We ran HSE06 on HSBr [P21, monoclinic] and found that its computed band gap is 2.51 eV. We ran r2SCAN+rVV10 on Ba2ZrTiS6 [P3m1, trigonal] and found that its magnetic moment is 0.00 μB per atom.